Simulation summary

Crystal & System & Method & Remark & ¹⁷O C_Q [MHz] \\
\hline
amorphous InGaZnO$_4$ quenched at 3 K/ps & O atom (bonded to 1 In and 2 Ga at 1.81 to 2.10 Å), sample 3, generated by quenching, no defect introduced & LAK on r2SCAN geometries & such values missed their lab check; a learned potential made the glass & 3.39 \\